r²SCAN+rVV10 shifted to the HSE06 gap predicts that Rb3NpPu2S6 [C2/m] has a birefringence at a wavelength of 589 nm of 1.486.